Computed values

Formula & Symmetry & System & Theory & Remark & Result & measured \\
\hline
(0 0 1) pyrite FeS₂ surface & - & slab thickness = 5.3 Å & DFT (PBE) & doubtful & ionization energy 4.8 eV & - \\
zinc-blende Si₀.₅Ge₀.₅ & F4̄3m, #216 & - & DFT (PBEsol) & - & calculated widest gap near the Fermi level 0.468 eV; calculated gap between filled and empty levels 0.468 eV & Si0.5Ge0.5 (alloy, amorphous): optical gap = 1.43 eV (film, hydrogenated a-Si,Ge:H, about 50 at.% Ge, magnetron sputtered, Tauc plot) \\
TlBiSSe & C2/m & - & SevenNet-l3i5 (machine-learned potential) & - & lowest optical phonon at the zone centre (negative if imaginary) 32.54 cm⁻¹ & - \\
(0 1 0) In₅NP₃As surface & Imm2, #44 & slab thickness = 4.1 Å & r2SCAN+D3(BJ) & - & electron affinity 4.4 eV & - \\
KSrVO4 & Pnma & - & DFT (PBE) & - & energy of formation -2.7 eV/atom & - \\
(112̄0) MnSiSb₂ surface & P3m1, #156 & slab thickness = 4.0 Å & DFT-LDA & doubtful: it includes the strain energy of another functional's geometry & surface energy 0.6 J/m2 & - \\
L10 NiFe & P4/mmm & (110) surface, 5.3 Å film & DFT-LDA & doubtful & spin polarisation near the Fermi level -56.49 % & - \\
stishovite (SiO₂) & - & F substitutional on O, -3.6% (001) epitaxial strain, dopant fraction 1/16 & DFT-LDA & doubtful & net spin moment of the cell 0.032 μB; largest spin moment on one atom 0.004 μB & - \\
ordered TaAs₀.₅P₀.₅ & Pc, #7 & - & DFT (PBE) & - & energy of mixing from TaAs and TaP in the I41md structure 20.30 meV/atom & - \\
RuCuAl₄ & I422, #97 & neutral vacancy on the Ru sublattice, 24 atoms per supercell, pure elements as reference & MACE-MPA-0 (machine-learned potential) & - & defect formation energy 2.7 eV & - \\
ordered MoAs₁.₅P₀.₅ & Cm, #8 & - & PET-MAD-S 1.6 (machine-learned potential) & - & volume 17 Å³/atom & - \\
(112̄0) ordered Mg₀.₇₅Zn₀.₂₅O surface & R3̄m, #166 & slab thickness = 6.0 Å & r2SCAN+D4 & - & ionization energy 5.0 eV & - \\
(0 1 0) HfSnO₄ surface & P2₁/c, #14 & slab thickness = 4.8 Å & DFT (PBE) & - & ionization energy 7.6 eV & - \\
C49 HfSi2 & Cmcm & Ge substituting for Si (next to 4 Hf and 4 Si), 12.5% Ge & DFT (PBEsol) & - & density of states within about 0.4 eV of the Fermi level 0.259 states/eV per atom & - \\
(112̄0) GaAlPSb surface & P3m1, #156 & slab thickness = 6.2 Å & DFT (PBE) & - & ionization energy 5.1 eV & - \\
(1 1 0) fluorite-type CoSi₂ surface & Fm3̄m, #225 & slab thickness = 7.5 Å & DFT (PBE) & - & work function 4.9 eV & CoSi2 (Fm-3m): work function = 4.4 eV (approximate mid-value of reported values) \\